According to revPBE, chalcopyrite lithium indium disulfide (I-42d, tetragonal) has an electron band mass of 0.33 m_e.

According to GLLB-SC, tetragonal PbTi2SnO6 (P4mm, tetragonal) (+1.5% equibiaxial strain in (110)) (remark: doubtful) has an electron band mass of 1.27 m_e.